Task: estimate the r2SCAN result for GaCrO3 (C2/m).
Answer: bulk modulus B 183 GPa

Q: What does r2SCAN+U+rVV10 give for triclinic Cu15O16 (P-1, No. 2)?
A: The bulk modulus B is 129 GPa.

Task: estimate the r2SCAN+rVV10 result for the (01-12) surface of La2RuIr3 (P-3m1).
Answer: surface energy γ 1.99 J m-2

Q: What does r2SCAN+rVV10 give for orthorhombic MgBaSe2 (Pnma, No. 62)?
A: The bulk modulus B is 39 GPa.